First-principles data

Q: What does HSE12 give for tetragonal intermetallic VPd2Zn [P4/mmm, No. 123]?
A: The density of states within about 0.4 eV of the Fermi level is 0.372 states/eV per atom.

Q: What does HSE12s give for a neutral vacant manganese site in tetragonal intermetallic YMn2Al5 [I4/mmm, No. 139] (32-atom simulation cell)?
A: The density of states within about 0.4 eV of the Fermi level is 0.320 states/eV per atom, the spin polarisation near the Fermi level is -30.47 %, the net spin moment of the cell is 25.97 μB and the largest spin moment on one atom is 4.075 μB.

Q: What does r2SCAN give for a neutral vacant titanium site in tetragonal intermetallic Ti4MoIr3 [I4/mmm, No. 139] (32-atom simulation cell)?
A: The density of states within about 0.4 eV of the Fermi level is 0.394 states/eV per atom.

Task: estimate the PBEsol result for a nickel-on-cobalt substitution (next to 6 Co, 3 Rh and 3 Ru) in trigonal intermetallic Ru5Rh3Co4 [P3m1, No. 156] (x_Ni = 6.25%).
Answer: density of states within about 0.4 eV of the Fermi level 1.085 states/eV per atom, spin polarisation near the Fermi level -10.34 %, net spin moment of the cell 22.18 μB and largest spin moment on one atom 1.705 μB

Q: What does optPBE-vdW give for a gallium-on-zinc substitution in tetragonal intermetallic ScHfZnIn [P4mm, No. 99] (1/8 substitution)?
A: The density of states within about 0.4 eV of the Fermi level is 0.811 states/eV per atom.

Task: estimate the AM05 result for rhombohedral barium palladium germanide (BaPdGe2) [R-3m, No. 166].
Answer: density of states within about 0.4 eV of the Fermi level 0.336 states/eV per atom

Q: What does LDA give for a neutral Ga-on-Zr antisite in ZrGaSe [P4/nmm] (24-atom cell)?
A: The density of states within about 0.4 eV of the Fermi level is 0.492 states/eV per atom.

Q: What does vdW-DF2 give for monoclinic intermetallic Y3Zn9Al2 [C2/m, No. 12]?
A: The density of states within about 0.4 eV of the Fermi level is 0.483 states/eV per atom.

Q: What does optB86b-vdW give for monoclinic intermetallic Ti5Ru6Zn [C2/m, No. 12]?
A: The density of states within about 0.4 eV of the Fermi level is 0.514 states/eV per atom.

Q: What does MS-B86bl give for hexagonal potassium hafnium bromide (KHfBr3) [P63/mmc, No. 194]?
A: The density of states within about 0.4 eV of the Fermi level is 0.365 states/eV per atom.

Q: What does r2SCAN give for a neutral B vacancy (6-fold site) in IrB3 [P-6m2] (72-atom cell)?
A: The density of states within about 0.4 eV of the Fermi level is 0.384 states/eV per atom.

Q: What does optB86b-vdW give for tetragonal intermetallic W2RhCo [I4/mmm, No. 139]?
A: The density of states within about 0.4 eV of the Fermi level is 0.626 states/eV per atom.

Q: What does HSE06 give for a neutral vacant bismuth site in tetragonal intermetallic Pd6AgBi [P4/mmm, No. 123] (32-atom simulation cell)?
A: The density of states within about 0.4 eV of the Fermi level is 0.645 states/eV per atom.

Q: What does r2SCAN+SOC give for a zirconium-on-calcium substitution (20-fold site) in monoclinic intermetallic Ca3Pd2Au7 [C2/m, No. 12] (1/9 substitution)?
A: The density of states within about 0.4 eV of the Fermi level is 0.445 states/eV per atom.

Q: What does HSE06 give for Mn substituting for Ti in TiCoSi [P-62m] (11.1% Mn)?
A: The density of states within about 0.4 eV of the Fermi level is 0.307 states/eV per atom, the spin polarisation near the Fermi level is -8.31 %, the net spin moment of the cell is 15.43 μB and the largest spin moment on one atom is 4.012 μB.

Q: What does r2SCAN+rVV10 give for a neutral nickel-on-platinum antisite (next to 3 In, 4 La, 1 Ni and 3 Pt) in trigonal intermetallic La2Pt3NiIn2 [P3m1, No. 156] (32-atom simulation cell)?
A: The density of states within about 0.4 eV of the Fermi level is 0.507 states/eV per atom.

Q: What does r2SCAN give for a neutral vacant tin site in orthorhombic tin antimonide (SnSb3) [Pmm2, No. 25] (32-atom simulation cell)?
A: The density of states within about 0.4 eV of the Fermi level is 0.368 states/eV per atom.

Task: estimate the PBEsol result for a lithium-on-cobalt substitution (next to 3 B) in Cr23C6-type Co23B6 (1/23 substitution).
Answer: density of states within about 0.4 eV of the Fermi level 1.051 states/eV per atom, spin polarisation near the Fermi level -51.36 %, net spin moment of the cell 26.04 μB and largest spin moment on one atom 1.951 μB

Q: What does HSE06 give for a neutral gallium-on-lanthanum antisite in tetragonal lanthanum gold gallium antimonide (La2Au4Ga3Sb) [P-4m2, No. 115] (30-atom simulation cell)?
A: The density of states within about 0.4 eV of the Fermi level is 0.369 states/eV per atom.

Q: What does HISS give for a strontium-on-rubidium substitution in cubic rubidium actinium osmium oxide (Rb2AcOsO6) [Fm-3m, No. 225] (1/8 substitution) (remark: doubtful: the cells may be in different spin or electronic states, so their differences needn't come from the stated change)?
A: The density of states within about 0.4 eV of the Fermi level is 0.256 states/eV per atom.

Q: What does rSCAN give for cubic intermetallic TiNb3Co8Al4 [Pm-3m, No. 221]?
A: The density of states within about 0.4 eV of the Fermi level is 0.322 states/eV per atom, the spin polarisation near the Fermi level is 91.25 % and the largest spin moment on one atom is 1.065 μB.

Task: estimate the PBEsol result for TaRuCu3Pt [R3m].
Answer: density of states within about 0.4 eV of the Fermi level 0.821 states/eV per atom

Task: estimate the r2SCAN result for a substitutional vanadium impurity in bcc Cr (1/32 substitution).
Answer: density of states within about 0.4 eV of the Fermi level 0.643 states/eV per atom

Task: estimate the MS-PBEl result for Nb substituting for Hf in VHf2TaC4 [R-3m] (1 in 8).
Answer: density of states within about 0.4 eV of the Fermi level 0.333 states/eV per atom

Q: What does HSEsol give for a zirconium-on-indium substitution in φ-AgIn2 [I4/mcm, No. 140] (1/16 substitution)?
A: The density of states within about 0.4 eV of the Fermi level is 0.375 states/eV per atom.

Task: estimate the r2SCAN result for a neutral yttrium-on-zinc antisite in tetragonal intermetallic Y2AuZn [P4/mmm, No. 123] (32-atom simulation cell).
Answer: density of states within about 0.4 eV of the Fermi level 0.775 states/eV per atom

Q: What does HSE06+D3(BJ) give for Cl substituting for Te (site 2 of 2) in Pt2S2SeTe [P3m1] (1 in 6)?
A: The density of states within about 0.4 eV of the Fermi level is 0.173 states/eV per atom.

Task: estimate the r2SCAN+SOC result for a neutral Ir vacancy (site 1 of 3) in V2Ru3Ir3 [Pm] (32-atom cell).
Answer: density of states within about 0.4 eV of the Fermi level 0.910 states/eV per atom

Task: estimate the PBEsol result for Ti2MoGe6 [C222].
Answer: density of states within about 0.4 eV of the Fermi level 0.365 states/eV per atom

Q: What does optB88-vdW give for Al substituting for O (site 1 of 3) in gamma-Ti3O5 [C2/c] (1 in 20) (remark: doubtful: the average over energy may be far from the value at the Fermi level itself, and can even change the other way)?
A: The density of states within about 0.4 eV of the Fermi level is 0.554 states/eV per atom.

Task: estimate the r2SCAN result for tetragonal gold copper tin telluride (Au2CuSnTe4) [I-42m, No. 121].
Answer: density of states within about 0.4 eV of the Fermi level 0.392 states/eV per atom

Q: What does PBEsol give for a neutral vacant tantalum site (site 1 of 4) in trigonal vanadium tantalum niobium carbide (VTa4NbC6) [P3m1, No. 156] (48-atom simulation cell)?
A: The density of states within about 0.4 eV of the Fermi level is 0.342 states/eV per atom.